Simulation summary

With r2SCAN, we obtain for a freestanding [110]-oriented nanowire, 0.58 nm in diameter, of triniobium aluminide (Pm-3n) (11-atom Al3Nb8 repeat unit) (remark: partly reconstructed from the ideal cut; magnetic here, unlike the bulk, perhaps spuriously; functionals differ widely on its moments) a largest local magnetic moment on any atom of 0.51 Bohr magnetons, a minimum local magnetic moment (negative if antiparallel to the largest) of -0.12 Bohr magnetons and a Σμ_i over all atoms in the 11-atom cell of 0.62 Bohr magnetons.
With r2SCAN, we obtain for cleavage fracture on a (100) plane decorated with S_Mo substitutional defects in molybdenum (Im-3m) (S coverage 2.52 atoms nm⁻² or 1 per 4 primitive 1×1 cells, no net cell charge, cleavage through a 1.58 Å interlayer gap) (remark: r2SCAN probably overstates the clean faces' magnetism) a largest local moment μ_max for a cleavage gap opened by 2.2 Å without relaxation of 0.70 Bohr magnetons and a maximum atomic moment m_max in the large-separation limit of rigid cleavage of 1.04 Bohr magnetons.